Calculated properties

With SOGGA, we obtain for kotulskite (PdTe) (space group P63/mmc) a DOS within ~0.2 eV of EF of 0.498 states/eV per atom and a Fermi velocity averaged over the Fermi surface of 5.968 10⁵ m/s.
Calculations on the (001) face of tetragonal CdS (cadmium sulfide) (space group P42/mnm) (10.4-Å-thick slab) with Stillinger-Weber (force field) yield a surface formation energy of 0.84 J m⁻².